Computed values

- NiGaO3, (001)-oriented film, film thickness ca. 9 Å, {0001} surface in the underlying hexagonal setting, In substitution at the outermost Ga positions: PBEsol VBM depth below vacuum 4.12 eV
- Co3Ni3In2 (space group Fmmm): r2SCAN (remark: doubtful: it includes the strain energy of another functional's geometry) formation energy 0.11 eV atom⁻¹
- TiNb2V3N6 (space group P1): r2SCAN density of states within about 0.4 eV of the Fermi energy 0.542 states/eV per atom
- Mg2GaAl3O8 (space group R3m), N_O defect (next to 3 Al and 1 Mg), site fraction 1/32: HSE06 energy of substitution 6.30 eV
- Ag4B4TeSSe6 (space group P1): TASK optical absorption threshold at 10 per micron 3.094 eV, reflectance (589 nm) 23.96 %, n at 589 nm 2.918, optical constant k at λ = 589 nm 0.000, n at 193 nm 2.184, optical constant k at λ = 193 nm 1.814
- PtPdAgGa (space group P4mm), Ag_Pt[0] defect, 32-atom host supercell: MS-PBEl density of states within about 0.4 eV of the Fermi energy 0.272 states/eV per atom
- SrSc4Ni5(110) (space group P4/mmm), 6.8 Å thick layer: PBEsol WF 3.25 eV
- Ca2TiPt3Si4 (space group C222), Pd_Pt defect (4-fold site), site fraction 1/9: r2SCAN+rVV10 density of states within about 0.4 eV of the Fermi energy 0.450 states/eV per atom